formula, functional, remark, "permeation barrier across the sheet, referenced to the landing site [eV]"
"isolated Al atom on free-standing monolayer 1H-MoS2 stretched biaxially by 2%, with two closest-spaced S vacancies on opposite faces", r2SCAN+rVV10, not checked against measurements; a trap on the path costs more to leave, 1.49